At the B2GP-PLYP-D3(BJ)//ωB97X-D3(BJ) level, the gas-phase dissociative electron attachment e⁻ + SiH3(iPr) → SiH2(iPr) + H⁻ (remark: not checked against measurements) shows a thermodynamic threshold (T = 0 K) of 3.33 eV. At the PBE0-D3(BJ) level, gaseous SeMe(hmds) (hmds: bis(trimethylsilyl)amido) shows a μ of 0.88 D, an ε_HOMO of -6.17 eV, a theoretical ΔE_HOMO-LUMO of 5.87 eV, an E_ZPVE of 699.6 kJ/mol, a standard entropy S° at 298 K of 585 J/(mol K) and a harmonic IR peak position of the most intense band of 988 cm-1. At the rev-vdW-DF2 level, one iron atom on an unsupported 1H-phase TaS2 monolayer with one sulfur vacancy on the upper side (relaxed adsorption configuration, approached from below) shows a Bader charge of Fe of 0.47 e, a nearest-neighbour Fe–S distance of 2.17 Å and a nearest-neighbour Fe–Ta distance of 2.69 Å. According to DD-PBE0, interstitial O in amorphous Ga2O3 (at a site where it rests at charge 0 as a peroxide ion, with O bonded to Ga at 1.93 Å, Ga at 1.96 Å, and O bonded to Ga at 2.03 Å, Ga at 2.12 Å, Fermi level at the conduction band minimum, against ½O2) (remark: a learned potential made the glass; not checked against measurements, and a related check on crystals missed; a single hole may be bound too weakly; one site in one model; a lower form of another sort isn't counted) has a formation energy of the defect in the -1 charge state of -0.48 eV. According to r2SCAN meta-GGA, an In atom (bonded to 5 O at 2.05 to 2.34 Å) in amorphous In2O3 (defect-free, quenched sample 2) (remark: such values missed their lab check, which had only other elements; a learned potential made the glass) has a nuclear quadrupole interaction constant C_Q(¹¹⁵In) of -279 MHz and an asymmetry parameter of the nuclear quadrupole interaction of 0.43. According to r2SCAN meta-GGA, a Zn atom (bonded to 4 O; 3.91 Å from the defect) at interstitial H (charge -1; as a hydroxyl; nearest metals Zn at 2.4 Å, Zn at 2.4 Å, Zn at 2.5 Å, Ga at 2.8 Å and In at 3.0 Å) in amorphous oxide with a metal composition of In:Ga:Zn = 1:1:2 (remark: such values missed their lab check; a learned potential made the glass; it may ionize in a larger cell; metals trap two of the electrons, and in HSE06 such forms are almost never as stable as charge +1) has a nuclear quadrupole coupling constant C_Q of ⁶⁷Zn of 19.8 MHz and an asymmetry parameter of the nuclear quadrupole interaction of 0.71. According to ωB97X-D3(BJ), the product-side complex on the gas-phase ligand-exchange pathway from MoF6 + AlI3 to MoF5I + AlFI2 (calculated as a singlet) has an Al–F distance (bond formed in the reaction) of 1.77 Å and a Mayer bond order of the Al–F bond formed in the reaction of 0.66. According to r²SCAN+rVV10, one Ne atom in amorphous SiBCN with 8 at.% H (Si28B24N54C8H10 model) (bottleneck ring of one model cell (7 Si, 2 B, 9 N), center-to-nearest-atom distance 1.73 Å in the undisturbed glass, minimum contact distance 1.84 Å (Ne···H)) (remark: the glass is a bond-switching model; the top is approximate, as no saddle converged) has a jump distance of 4.7 Å, a max. net displacement of a matrix atom in the diffusion jump of 0.1 Å, a saddle-point energy of that single hop relative to its higher-energy endpoint (lower-precision settings) of 0.02 eV and a saddle-point energy of that single hop relative to its lower-energy endpoint (lower-precision settings) of 0.28 eV. According to transition-state theory on r²SCAN+rVV10, the etch step (*Si)(*SiH)2SiBr + HF(g) → (*Si)(*SiH)SiBrF + *SiH2 (HF breaking the Si-Si chain bond) on hydrogen-terminated silicon (110) with one Si-H bond per top-layer atom (cell area 1.25 nm²) (remark: this method missed its lab check on barriers) has a log10(r/s⁻¹) for barrier crossing per vacant site from the gas at 1 Torr and 25 °C of -29.3, a log10(r/s⁻¹) for barrier crossing per vacant site from the gas at 1 Torr and 250 °C of -15.5, a log10(r/s⁻¹) for barrier crossing per vacant site from the gas at 1 Torr and 600 °C of -8.0, a log10 of the rate constant in s⁻¹ for reaction from the adsorbed state at 25 °C of -23.9 and a log10 of the rate constant in s⁻¹ for reaction from the adsorbed state at 250 °C of -8.6. According to HSE06 (partly with r²SCAN force constants) + T-matrix and Boltzmann transport, a chromium substitutional on boron (Cr_B) in zinc-blende boron phosphide in F-43m (charge state +1, 2 unpaired electrons, free-carrier scattering neglected) (remark: the same calculation in r2SCAN missed its lab check on dopants that give free carriers; leaves out scattering by the defect's spin or reorientation; from a small supercell, whose images affect the defect strongly) has a defect concentration nd that lowers κL by 10% at 300 K of 1.3e+18 cm^-3 and a defect concentration nd that lowers κL by 50% at 300 K of 2.6e+19 cm^-3. According to HSE06 ΔSCF on r²SCAN geometries, a Zn atom (with a share of the trapped electrons; neighbours O at 1.99, 2.00 and 2.08 Å; nearest metal Ga at 2.39 Å; 1.59 Å from the defect) at an O vacancy (charge 0; the missing O was bonded to 1 Ga and 2 Zn; nearest metals Ga at 1.4 Å, Zn at 1.6 Å, Zn at 2.2 Å, Ga at 3.1 Å and Ga at 3.5 Å) in a-Ga-Zn-O (cation ratio Ga:Zn = 1:1) (remark: not checked against measurements; a learned potential made the glass) has a Zn 2p core-level binding energy shift relative to the Zn average in the defect-free film of -0.26 eV. At the ωB97M-V/SMD//B3LYP-D4 level, the aqueous cleavage of the Y-O bond of Y(OH)2(H2O)-OSi(OH)3 (a cluster model of a silicate of Y) by acid hydrolysis with H3O⁺ (explicit solvation by 3 extra waters, 1 molar etchant, hydrolytic mechanism) (remark: this method missed its lab check; includes the metal's uptake of water; the metal may hold too few waters; forms with a further bridge, which can be much lower, were left out) shows an Eel(reactant complex) − Eel(separated reactants) of -170.9 kJ/mol, an electronic energy change from isolated reactants to the transition state for yttrium–oxygen bond cleavage of -132.5 kJ/mol and an Eel(product complex) − Eel(separated reactants) of -141.4 kJ/mol. At the PBE0-D3(BJ)/SMD//B3LYP-D4 level, Ge–Ge bond rupture on HF2⁻ attack in aqueous medium (germanium represented by the cluster GeHF2–GeH3) (microsolvated by 3 extra waters, 1 mol/L etchant, associative route) (remark: this method missed its lab check) shows a free energy of the product complex with respect to the isolated reactants at 25 °C of 12.4 kJ/mol. At the rev-vdW-DF2//r²SCAN+rVV10 level, the reaction Ga* + 3 F* + Hacac(g) → Ga vacancy + GaF2(acac)(g) + HF(g) at a top Ga atom (originally bonded to 6 F) on sixfold-coordinated site on GaF3(01-12) (2.01 nm² supercell) (remark: r2SCAN+rVV10 missed its lab check on which materials etch) shows a ΔE_overall per atom removed of 2.71 eV. According to HSE06 on r²SCAN+rVV10 geometries, P42/nmc tetragonal HfO2, Al on 6.25% of cation sites, compensating O vacancies on 1.56% of O sites (zero external stress, random alloy modelled by one Hf30Al2O63 SQS) (remark: not checked against measurements; the tetragonal cell is distorted, and is tetragonal only on average) has a theoretical E_gap (counting any defect levels) of 5.89 eV. According to rev-vdW-DF2, Al(CH3CH(CH2)CH3)3 on the Al termination of RuAl(100) (remark: this method missed its lab check) has an adsorption energy (negative values indicate binding) of -1.55 eV and a formation energy, ΔE_form, using solid Al, CH4 gas and H2 gas as references of 6.25 eV.